First-principles data

* BaGaSnH in P3m1: DFT (PBEsol) (remark: doubtful: the gap is so narrow that the bands may be inverted) hole conductivity effective mass (directional harmonic mean) 0.058 m_e